paraelectric antimony sulfoiodide [Pnma]; HSE06+D3; enthalpy of formation: -0.36 eV atom⁻¹ [experimental value: SbSI (phase not stated): formation enthalpy -25.4 kcal/mol (vapour pressure measurement)]